r2SCAN on HSE06 geometries run on monoclinic ZrO₂ [P2₁/c, monoclinic], pair made of Ga on the Zr site and Si on the Zr site, charge 0, spin 1/2, about C1 symmetry, nucleus: O with 1 Si at 1.64 Å, 1 Ga at 2.04 Å and 1 Zr at 2.19 Å, 4.25 Å from the atom with the most spin (remark: a lower, rearranged state exists; in a test radical the isotropic part was over 25% off the all-electron value) finished: ¹⁷O A_iso = -5.11 MHz, ¹⁷O anisotropic HFCC A_aniso (A∥ = A_iso + 2A_aniso) = -4.82 MHz
HSE06 run on corundum (Al₂O₃), pair made of N on the O site and Si on the Al site, charge -1, spin 1/2, about C1 symmetry, nucleus: O with 3 Al at 1.79 to 1.91 Å, 2.37 Å from the atom with the most spin (remark: this charge is never the stable one) finished: ¹⁷O A_iso = -81.4 MHz, ¹⁷O anisotropic HFCC A_aniso (A∥ = A_iso + 2A_aniso) = -9.65 MHz, oxygen-17 quadrupole coupling constant (QCC) = 2.72 MHz, quadrupolar asymmetry parameter ηQ = 0.68, Voronoi spin population of the atom = 0.074 electrons, s-orbital spin population in the atom's PAW sphere = 0.009 electrons
HSE06 run on monoclinic HfO₂, pair made of N on the O site and Ta on the Hf site, charge -1, spin 1/2, on the O site with 4 Hf at a mean 2.20 Å, about C1 symmetry, nucleus: O with 2 Hf at 2.03 to 2.12 Å and 1 Ta at 2.09 Å, 2.09 Å from the atom with the most spin finished: ¹⁷O A_iso = 4.51 MHz, ¹⁷O anisotropic HFCC A_aniso (A∥ = A_iso + 2A_aniso) = -2.13 MHz, Voronoi spin population of the atom = 0.029 electrons, s-orbital spin population in the atom's PAW sphere = -0.001 electrons, atomic p spin population ρp (PAW sphere) = -0.001 electrons
PBEsol on HSE06 geometries run on ordered Hf₀.₅Zr₀.₅O₂ [Pc, monoclinic], pair made of C on the O site and W on the Hf site, polar orthorhombic phase, Hf and Zr in alternate (001) planes, charge +1, spin 1/2, on the O site with 2 Hf and 1 Zr at a mean 2.11 Å, about C1 symmetry, nucleus: O with 1 W at 2.01 Å and 2 Zr at 2.10 to 2.22 Å, 2.78 Å from the atom with the most spin (remark: this charge is never the stable one) finished: ¹⁷O A_iso = -5.23 MHz, ¹⁷O anisotropic HFCC A_aniso (A∥ = A_iso + 2A_aniso) = -6.12 MHz, oxygen-17 quadrupole coupling constant (QCC) = -3.21 MHz, Voronoi spin population of the atom = 0.040 electrons